Simulation summary

orthorhombic AlSbO4 (#65)
functional: AFQMC on cohesion (with the RPA's size correction)
cohesive energy from auxiliary-field quantum Monte Carlo: 5.22 eV/atom
relative correlation contribution to the cohesive energy: 42 %

rhombohedral Al4C3
functional: AFQMC on cohesion (with the RPA's size correction)
cohesive energy from auxiliary-field quantum Monte Carlo: 5.50 eV/atom
relative correlation contribution to the cohesive energy: 32 %

triclinic thallium silver fluoride (TlAgF6) (#2)
functional: AFQMC on cohesion (with the RPA's size correction)
cohesive energy from auxiliary-field quantum Monte Carlo: 2.65 eV/atom
relative correlation contribution to the cohesive energy: 56 %

NaAgF4 (C2/m)
functional: AFQMC on cohesion (with the RPA's size correction)
cohesive energy from auxiliary-field quantum Monte Carlo: 2.93 eV/atom
relative correlation contribution to the cohesive energy: 48 %